DD-PBE0 on HSE06 geometries run on diamond cubic silicon (Fd-3m), Co_i–Ga_Si center, charge 0, spin 1, about C3v symmetry, nucleus: Si with 4 Si at 2.35 to 2.36 Å, 4.49 Å from the atom with the most spin, mean of 6 alike finished: net spin on the atom (in its Voronoi cell) = 0.011 electrons
r2SCAN on HSE06 geometries run on zinc-blende gallium(III) phosphide (F-43m), V_P–Cd_Ga center, charge +1, spin 1/2, about Cs symmetry, nucleus: Ga with 3 P at 2.32 Å, with the most spin, mean of 2 alike (remark: this charge is never the stable one) finished: net spin on the atom (in its Voronoi cell) = 0.188 electrons
DD-PBE0 on HSE06 geometries run on baddeleyite-type hafnium dioxide, Y_Hf–Si_Hf center, charge 0, spin 1/2, about C1 symmetry, nucleus: Hf with 7 O at 2.02 to 2.32 Å, 2.12 Å from the atom with the most spin (remark: a lower, rearranged state exists) finished: net spin on the atom (in its Voronoi cell) = -0.002 electrons
DD-PBE0 on HSE06 geometries run on zircon-type hafnium orthosilicate, point defect Cu_Hf, charge +1, spin 2, about C1 symmetry, nucleus: Si with 4 O at 1.60 to 1.71 Å, 4.11 Å from the atom with the most spin (remark: a lower, rearranged state exists) finished: net spin on the atom (in its Voronoi cell) = -0.008 electrons
r2SCAN on HSE06 geometries run on 3C-silicon carbide, point defect W_Si, 3C polytype, charge 0, spin 1, about Td symmetry, nucleus: Si with 4 C at 1.87 to 1.89 Å, 3.12 Å from the atom with the most spin, mean of 12 alike finished: net spin on the atom (in its Voronoi cell) = 0.023 electrons
DD-PBE0 on HSE06 geometries run on beta-Ga2O3 (C2/m), Fe on Ga's site next to Hf on Ga's site, charge +1, spin 5/2, on the Ga site with 6 O at a mean 2.00 Å and the Ga site with 6 O at a mean 2.00 Å, about C1 symmetry, nucleus: Fe with 6 O at 1.92 to 2.18 Å, part of the defect and with the most spin finished: net spin on the atom (in its Voronoi cell) = 4.317 electrons
PBEsol on HSE06 geometries run on diamond-cubic germanium (Fd-3m), P_Ge–Bi_Ge center, at the measured lattice, charge +1, spin 1/2, about Cs symmetry, nucleus: Ge with 4 Ge at 2.44 to 2.45 Å, 5.95 Å from the atom with the most spin, mean of 2 alike (remark: this charge is never the stable one) finished: net spin on the atom (in its Voronoi cell) = 0.011 electrons
DD-PBE0 on HSE06 geometries run on cubic yttrium(III) oxide (Ia-3), N_O–F_O center, charge -1, spin 1/2, about C1 symmetry, nucleus: Y with 6 O at 2.28 to 2.34 Å, 3.84 Å from the atom with the most spin (remark: this charge is never the stable one) finished: net spin on the atom (in its Voronoi cell) = 0.116 electrons
r2SCAN on HSE06 geometries run on sinoite (disilicon dinitride oxide), B_Si–Al_Si center, charge 0, spin 1, about C1 symmetry, nucleus: Si with 1 O at 1.62 Å and 3 N at 1.66 to 1.82 Å, 3.23 Å from the atom with the most spin finished: net spin on the atom (in its Voronoi cell) = -0.012 electrons
HSE06 run on A-type lanthanum(III) oxide, Y_La–Si_La center, charge 0, spin 1/2, about Cs symmetry, nucleus: La with 7 O at 2.37 to 2.75 Å, 7.0 Å from the atom with the most spin (remark: this charge is never the stable one) finished: net spin on the atom (in its Voronoi cell) = 0.003 electrons, net d spin on the atom (in its PAW sphere) = 0.002 electrons, net f spin on the atom (in its PAW sphere) = 0.001 electrons
r2SCAN on HSE06 geometries run on C (Fd-3m), As on C's site next to Be on C's site, charge 0, spin 1/2, about C3v symmetry, nucleus: C with 3 C at 1.52 Å and 1 As at 1.80 Å, 1.8 Å from the atom with the most spin, mean of 3 alike finished: net spin on the atom (in its Voronoi cell) = 0.020 electrons
PBEsol on HSE06 geometries run on zinc-blende gallium(III) arsenide (F-43m), point defect Os_Ga, charge 0, spin 1/2, about C3v symmetry, nucleus: Ga with 4 As at 2.45 Å, 7.96 Å from the atom with the most spin, mean of 3 alike (remark: sensitive to the k-mesh) finished: net spin on the atom (in its Voronoi cell) = 0.007 electrons
r2SCAN on HSE06 geometries run on HfZrO4 (Pc), Ga on Hf's site next to Ga on Hf's site, polar orthorhombic phase, Hf and Zr in alternate (001) planes, charge -1, spin 1/2, about C1 symmetry, nucleus: Zr with 7 O at 2.03 to 2.29 Å, 2.19 Å from the atom with the most spin (remark: this charge is never the stable one) finished: net spin on the atom (in its Voronoi cell) = -0.009 electrons
DD-PBE0 on HSE06 geometries run on alpha-quartz silicon dioxide, Li_i–Ge_Si center, charge 0, spin 1/2, about C1 symmetry, nucleus: Si with 4 O at 1.61 to 1.63 Å, 3.3 Å from the atom with the most spin (remark: this charge is never the stable one) finished: net spin on the atom (in its Voronoi cell) = 0.002 electrons
PBEsol on HSE06 geometries run on rutile SnO2 (P42/mnm), Co on Sn's site, charge 0, spin 1/2, about D2h symmetry, nucleus: Sn with 6 O at 2.05 to 2.08 Å, 3.15 Å from the atom with the most spin, mean of 2 alike finished: net spin on the atom (in its Voronoi cell) = -0.001 electrons
HSE06 run on wurtzite aluminum nitride (P6_3mc), Ti_Al–Ge_Al center, charge -1, spin 1/2, about Cs symmetry, nucleus: Ti with 4 N at 1.88 to 2.20 Å and 1 Ge at 2.62 Å, part of the defect and with the most spin finished: net spin on the atom (in its Voronoi cell) = 0.848 electrons, net s spin on the atom (in its PAW sphere) = 0.007 electrons, net p spin on the atom (in its PAW sphere) = 0.006 electrons, net d spin on the atom (in its PAW sphere) = 0.771 electrons
PBEsol on HSE06 geometries run on β-silicon nitride, Hf_Si–C_Si center, charge -1, spin 1/2, about Cs symmetry, nucleus: Hf with 5 N at 2.01 to 2.30 Å, part of the defect, 2.97 Å from the atom with the most spin finished: net spin on the atom (in its Voronoi cell) = 0.039 electrons